Calculated properties

HgZn4S5 (I-4) (+1.6% biaxial strain in the (001) plane) was studied in DFT-PBEsol, where its atomic volume equals 20.5 Å3/atom.

SrAs₃ (C2/m) was studied in r²SCAN+D3(BJ), where its atomic volume equals 25.4 Å3/atom.

Within DFT-r2SCAN, Sr2Bi2O7 (Imma) (-1% biaxial strain in the (010) plane) is found to have an E_strain of 1.900 meV atom⁻¹ and an average in-plane normal stress (+ tensile, − compressive) of -2.021 GPa.

Within HISS, SrMgZn2Si2 (C2/m) is found to have an electronic DOS in a window of about ±0.4 eV centered on the Fermi energy of 0.102 states/eV per atom.

Within PET-OMat-S (machine-learned potential), SnGe (R-3m) ((0001) biaxial strain, ε = +2%) is found to have an E_strain of 6.445 meV atom⁻¹ and an average in-plane normal stress (+ tensile, − compressive) of 1.625 GPa.

Within DFT-r2SCAN, Al4GaNAs4 (I-4) is found to have a minimum optical phonon frequency ω_min at the Γ point (imaginary modes negative) of 118.3 cm⁻¹.

Within MACE-MPA-0 (machine-learned potential), Ni₂BiPO₇ (Cm) (lattice fixed to that of Ni₂VPO₇) (remark: without LO-TO splitting) is found to have a maximum zone-center phonon frequency (no LO-TO splitting) of 1132 cm⁻¹.

AgBiOSe (P4/nmm) ((110) biaxial strain, ε = +3%) was studied in DFT-PBEsol (remark: without LO-TO splitting), where its maximum zone-center phonon frequency (no LO-TO splitting) equals 411 cm⁻¹.

delta-Sb₂Te ((0001) biaxial strain, ε = +2%) was studied in rVV10, where its atomic volume equals 34.2 Å3/atom.

BaIrRhO₆ (P312) (-1% uniaxial strain parallel to [0001]) was studied in DFT (LDA), where its electronic DOS in a window of about ±0.2 eV centered on the Fermi energy equals 0.657 states/eV per atom, its E_strain equals 0.297 meV atom⁻¹ and its uniaxial stress (tension positive) equals -0.719 GPa.

V₃Mo₃Al₂C₄ (P3m1) was studied in DFT-PBEsol, where its bulk modulus K equals 220 GPa.

double antiperovskite Na₆OSI₂ was studied in MACE-MPA-0 (machine-learned potential), where its bulk modulus K equals 22 GPa.

MnBi₂ (Pnnm) was studied in DFT-PBEsol (remark: not the ground state), where its bulk modulus K equals 35 GPa.

Within DFT-r2SCAN, Ag₂InGaBr₄I₄ (P1) is found to have an average high-frequency dielectric constant of 3.621 and a direction-averaged n(0) of 1.903.

MnGaSi (P4/nmm) was studied in HISS, where its calculated electronic band gap equals 1.97 eV.

ZrSnS₂Te₂ (P3m1) (under uniaxial strain of +1.5% in the [11-20] direction, other dimensions fixed) was studied in rVV10, where its electronic DOS in a window of about ±0.2 eV centered on the Fermi energy equals 0.277 states/eV per atom, its E_strain equals 1.592 meV atom⁻¹ and its uniaxial stress (tension positive) equals 1.114 GPa.